Task: estimate the r2SCAN+rVV10 result for monomeric trimethylaluminum on bare In$_{0.5}$Ga$_{0.5}$As(110) (coverage 0.69 per nm², intact) (remark: the alloy is an ordered stand-in).
Answer: shortest Al_ads–As_surf bond distance 2.52 Å, shortest C_ads–Ga_surf bond distance 2.07 Å and largest change in d(Al–C) from the free to the adsorbed molecule 0.318 Å